According to r²SCAN, the (010) surface of Sr4CoTaO8 (Cmmm) (no spin) has a VBM depth below vacuum of 3.0 eV.
According to r²SCAN, the (001) surface of La2SbN (P21/m) has a VBM depth below vacuum of 3.5 eV.
According to r²SCAN, a (20-1) slab of lithium strontium phosphide Li<sub>3</sub>SrP<sub>2</sub> (C2/m, monoclinic) has a VBM depth below vacuum of 2.6 eV.
According to r2SCAN+U+rVV10, the (001) surface of Zr2WO6 (C2/m) has a VBM depth below vacuum of 5.8 eV.